Li replacing Cu in chalcopyrite copper indium sulfide (space group I$\bar{4}$2d, no. 122) (1-in-8 replacement) was studied in DFT (r2SCAN), where its unit-cell parameter a equals 5.538 Å, its length of lattice vector c equals 11.15 Å, its avg. dopant–NN distance (4 neighbors) equals 2.398 Å and its change in average atomic volume equals 0.756 %. A (10$\bar{1}$0)-oriented surface of Mo1 P2 V1 (space group P$\bar{3}$m1, no. 164) (5.4 Å thick) was studied in PBEsol+DMFT, where its largest long-lived d-shell local moment in the paramagnetic state equals 0.534 Bohr magnetons, its maximum short-time (τ = 0) d-shell moment equals 1.975 Bohr magnetons and its quasiparticle mass enhancement equals 1.401. Within r2SCAN+D4, Cu3 O4 Sr1 (space group Cmmm, no. 65) is found to have a computed energy gap of 0.47 eV. A (100)-oriented surface of Al1 Au1 (space group P4/nmm, no. 129) (10.6 Å thick) was studied in PET-OMAD-S (machine-learned potential), where its surface energy γ equals 1.16 J/m2. Within PBEsol+D3(BJ), a (11$\bar{2}$0)-oriented surface of Cd3 S2 Se3 Zn2 (space group R3m, no. 160) (4.1 Å thick) is found to have a conduction band minimum below the vacuum level of 3.56 eV. Within DFT (r2SCAN), a (11$\bar{2}$0)-oriented surface of Ni2 Pd1 Si4 (space group R$\bar{3}$m, no. 166) (9.1 Å thick) is found to have a surface energy γ of 1.59 J/m2. Within DFT (r2SCAN), Mn1 Pr1 Si1 (space group P4/nmm, no. 129) is found to have a net magnetic moment μ of 2.27 μB per atom. A (10$\bar{1}$0)-oriented surface of Ga1 Ir3 Sc2 (space group P$\bar{3}$m1, no. 164) (7.6 Å thick) was studied in DFT (r2SCAN), where its surface energy γ equals 2.22 J/m2.